Crystal; Space group; System; Theory; Remark; Calculated Eg [eV]; measured
beta-Si3N4; P63/m; under biaxial strain of +2.4% in the (0001) plane; hybrid DFT (HSE06); -; 5.66; unstrained Si3N4 (amorphous): band gap = 5.0 eV (stoichiometric)
AuBiO2; P4mm; -; DFT (PBE); -; 0.00; -
B2TaNbO8; I-4m2; uniaxial strain ∥ [110]: +2%, transverse dimensions constant; DFT (PBEsol); -; 2.97; -
Hg3SO6; P3121; +2.4% biaxial strain in the (0001) plane; HSE06@PBE; -; 1.81; -
quartz-type GaAsO4; -; under biaxial strain of -0.8% in the (10-10) plane; HSE06@PBE; -; 5.14; -
rock-salt NaCl; Fm-3m; -; PBEsol0; -; 7.16; band gap = 8.5 eV (rock-salt, approximate)
InAl2P3; Pmm2; under biaxial strain of -3.6% in the (010) plane; HSE06@PBE; -; 1.65; -
GaAlAsSb; Pmm2; -; rev-vdW-DF2; doubtful: the gap is so narrow that the bands may be crossed or inverted; 0.05; -